Crystal, System, Functional, Bond-breaking Pt···Cl distance [Å], Mayer bond index of the breaking Pt···Cl bond, Bond-breaking Ga···C distance [Å], Mayer bond index of the breaking Ga···C bond, Forming Pt–C bond length [Å], BO_Mayer(Pt–C) of the forming bond
gas-phase ligand-exchange TS for PtCl2(CO)2 + Ga(CH3)3 → Pt(CH3)Cl(CO)2 + Ga(CH3)2Cl, along the singlet reaction coordinate, ωB97X-D3(BJ), 2.47, 0.49, 2.14, 0.67, 2.49, 0.27